{"formula": "ordered Hf₀.₅Zr₀.₅O₂", "sg": "Pc, #7", "case": "complex of Y on the Zr site and a vacancy on the O sublattice (YZr–VO), at an O site coordinated by 1 Hf and 2 Zr (mean distance 2.11 Å), magnetic moment 0 μB in charge state -1 and 1 μB in charge state -2, metastable configuration in charge state -1", "xc": "r2SCAN meta-GGA", "remark": "one charge is never the lowest (negative U); the pair isn't bound at some charges; this method missed its lab check", "transition level above valence band (-1/-2) [eV]": 4.46, "transition level below conduction band (-1/-2) [eV]": 0.00}
{"formula": "Mg1 O1", "case": "Nb on the Mg site (NbMg), charge 0, spin 3/2, about Oh symmetry, nucleus: Nb with 6 O at 2.21 Å, part of the defect and with the most spin", "xc": "HSE06 hybrid DFT", "remark": "transition-metal guests' couplings missed their lab check; much of the isotropic part may be the PAW potential's error; the PAW potential put a test molecule's isotropic part far off; the orbital term is left out, and may be large", "isotropic ⁹³Nb hyperfine coupling a [MHz]": -245}